DFT-PBEsol predicts that Cu2Al2SeSTe2 (C2, No. 5) ([010] axis strained uniaxially by -1.5%) has a lowest ω_opt(Γ) (< 0 if imaginary) of 57.71 cm⁻¹.

DFT-PBEsol predicts that ScNiF6 (R-3, No. 148) (pressurized to 3 GPa) (remark: doubtful) has a lowest ω_opt(Γ) (< 0 if imaginary) of -47.40 cm⁻¹.

DFT-r2SCAN gives Cu3Au2Sn (C2/m) (-3% biaxial strain in the (010) plane, other dimensions held) a lowest ω_opt(Γ) (< 0 if imaginary) of 82.09 cm⁻¹.

DFT-HSE06 predicts that CaPdNiP2 (I-4m2, No. 119) ([001] axis strained uniaxially by +1.2%) has a lowest ω_opt(Γ) (< 0 if imaginary) of 97.32 cm⁻¹.

PBEsol+U gives TiSiO4 (titanium orthosilicate) (I-4m2, No. 119) a lowest ω_opt(Γ) (< 0 if imaginary) of 244.4 cm⁻¹, an ε∞ (isotropic average) of 4.679, a polarization-averaged long-wavelength refractive index of 2.163 and a linear birefringence (e-ray index minus o-ray index) of 0.080.

DFT-PBEsol gives SrScIr4 (F-43m, No. 216) a lowest ω_opt(Γ) (< 0 if imaginary) of 67.30 cm⁻¹.

DFT-PBEsol predicts that BaZn3In (I4mm, No. 107) has a lowest ω_opt(Γ) (< 0 if imaginary) of 36.80 cm⁻¹.

DFT-HSE06 predicts that MgBeZn2S4 (P3m1, No. 156) has a lowest ω_opt(Γ) (< 0 if imaginary) of 59.02 cm⁻¹.